| Compound | Case | Functional | Remark | Mean bond angle at the anions that join octahedra [degrees] | Largest deviation of a cell angle from 90° [degrees] |
|---|---|---|---|---|---|
| (Nd, Al) co-substituted perovskite CaTiO3 (4 Nd on Ca sites and 4 Al on Ti sites per 8 formula units) | space group P1, single quasi-random configuration, relaxed stress-free cell, referred to pseudocubic axes a ≤ b ≤ c | DFT-LDA | not checked against measurements; the perovskite cell's tilts and polarity may come from its cation order | 158.3 | 0.1 |
| (La, Sc) co-substituted perovskite CaTiO3 (1 La on Ca sites and 1 Sc on Ti sites per 8 formula units) | space group P1, single quasi-random configuration, relaxed stress-free cell, referred to pseudocubic axes a ≤ b ≤ c | DFT-LDA | not checked against measurements; the perovskite cell's tilts and polarity may come from its cation order | 152.8 | 1.2 |